AgFeBr5 (No. 15); r2SCAN+U+rVV10; d_NN(Fe–Br): 2.32 Å; d_NN(Ag–Br): 2.60 Å
C6H24B2CrN2 (No. 15); r2SCAN+rVV10; convex hull distance ΔE_hull: 243 meV atom⁻¹; cohesive energy: 3.80 eV atom⁻¹; D_calc: 1.19 g/cm3
C10H8CuN10 (P21/c); HSE06; maximum absolute local magnetic moment on Cu (atomic-sphere integration): 0.75 Bohr magnetons
Zr6Sn2C (No. 225); r²SCAN; Drude plasma energy ħΩ_p: 1.47 eV; Fermi velocity v_F (rms): 2.49 ×10⁵ m/s; λ × ρ_0: 63.8 ×10⁻¹⁶ Ω m²
Ba2CeZrS6 (No. 14); r2SCAN + SOC; energy separation of the spin-split valence bands: 0.00 meV; valence-band spin-splitting strength α_v: 0.00 eV Å; SOC-induced conduction-band spin splitting: 0.00 meV; spin-splitting coefficient α for conduction electrons: 0.00 eV Å
C11H13NO (No. 4); r2SCAN+rVV10; ΔE_f: -0.14 eV atom⁻¹
Pd2Cu9Au (P4/mmm); r²SCAN; electronic DOS at the Fermi energy: 0.28 per eV per atom
V12FeGa3 (No. 47); r²SCAN; D_calc: 6.90 g/cm3